Computed values

formula; space group; case; method; remark; result; measured
SnGeO4; F222; -; revPBE+D3(BJ); -; average volume per atom 12 Å³/atom; -
B₃Mo₃Ni; Cmcm, no. 63; -; r2SCAN; -; density of states N(E) averaged over approximately EF ± 0.4 eV 0.366 states/eV per atom; -
O₉Pb₃SnTiZr; Pm, no. 6; -; HSE06; -; calculated electronic band gap 3.7 eV; -
ordered CdS₀.₆Se₀.₄(100) surface; I4̄m2, no. 119; 8.4 Å film; r2SCAN; -; calculated minimum vertical band gap 1.875 eV; -
Ir₇Sc₄Si₆; Im3̄m, no. 229; Vac_Si (q = 0), 34-atom cell; r2SCAN; -; "mean radial displacement of the defect's first coordination shell (positive outward) 0.035 Å; maximum host-atom displacement 0.218 Å"; -
TaSnSe4; P2/m; sheet, 3 layers; LDA; -; vacuum work function 5.6 eV; -
In4P2AsSb; Pmm2; -; HSE06; doubtful: the step to a band edge, which was taken from another method's bands, may not hold here; "calculated maximum gap around the Fermi energy 0.311 eV; calculated energy gap between occupied and unoccupied states 0.311 eV"; -
CuPt-ordered GaAs₀.₅Sb₀.₅(112̄0) surface; -; 4.2 Å film; PBEsol; -; "average nearest-neighbor distance 2.461 Å; slab thickness d between the centres of the outermost atoms 2.905 Å; minimum atomic pair distance r_min 2.405 Å"; -
anhydrite III (CaO₄S); P6₂22, no. 180; -; PBEsol; -; "calculated maximum gap around the Fermi energy 5.846 eV; calculated energy gap between occupied and unoccupied states 5.846 eV"; -
Ga₂O₄Zn spinel; -; Vac_Zn (q = 0), 28-atom cell; SCAN; -; "calculated maximum gap around the Fermi energy 2.120 eV; calculated energy gap between occupied and unoccupied states 0.377 eV"; -
ordered ZrSn₀.₅Ge₀.₅O₄; I4̄2m, no. 121; -; MACE-MPA-0 (machine-learned potential); -; average volume per atom 11 Å³/atom; -
CrSn2; P6222; (0001) surface, 12.4 Å film; PBEsol; -; vacuum work function 4.2 eV; -
ordered Mg₀.₆Zn₀.₄O; R3̄m, no. 166; N_O (site 3 of 3), 1 in 20; SevenNet-l3i5 (machine-learned potential); -; ΔE_sub 4.3 eV; -
Si₂Sr; R3̄m, no. 166; -; PBEsol; -; "cell length a 3.895 Å; cell length c 16.68 Å; density ρ 3.268 g/cm3; average nearest-neighbor distance 2.700 Å; minimum atomic pair distance r_min 2.439 Å"; Si2Sr (cubic, P4332): density 3.35 g/cm³
cubic antiperovskite ClLi₃O; -; F_O, 1 in 8; HSE06; -; "calculated maximum gap around the Fermi energy 6.139 eV; calculated energy gap between occupied and unoccupied states 0.000 eV"; -
C₃Mo₂W; Cm, no. 8; -; PBEsol; -; average volume per atom 10 Å³/atom; -